Computed values

[r2SCAN+rVV10] GdKO2 [R-3m, no. 166]: magnetic moment per atom = 0.0 μB/atom